Calculated properties

hydrogen-covered (110) surface of silicon, reaction GeCl4(g) + H* → GeCl3* + HCl(g) (exchange with a surface group; the two bonds swap partners) at a surface Si atom, periodic cell with a 1.25 nm² cross section by r²SCAN+rVV10 -> length of the new Ge-Si bond in the product 2.43 Å
otherwise H-covered Si(001)-2×1, with one Ga atom in the nearest like top site that isn't bonded to the site, reaction Ge2H6(g) → GeH3* + GeH3* (dissociative adsorption) at the two atoms of one dimer (bare Si and bare Si), no H on Ga, 2.36 nm² cell by r²SCAN+rVV10 -> length of the new Ge-Si bond in the product (shorter of two) 2.37 Å, length of the new Ge-Si bond in the product (longer of two) 2.37 Å
clean Si(001)-(2×1) with a single substitutional Sb in the top layer, at the nearest equivalent site not directly bonded to the reaction site, reaction GeH4(g) → GeH3* + H* (dissociative adsorption) at the two atoms of one dimer (bare Si and bare Si), 2.36 nm² slab cell by r²SCAN+rVV10 -> length of the new Ge-Si bond in the product 2.37 Å, length of the new H-Si bond in the product 1.49 Å
hydrogen-passivated Si0.5Ge0.5(100)-(2×1) surface with a single H on every dimer atom, reaction Ge-H* + Si2H6 → Ge-SiH3* + SiH4, lateral cell area: 1.22 nm² by r²SCAN+rVV10 (remark: one random arrangement of the alloy) -> length of the new Ge-Si bond in the product 2.37 Å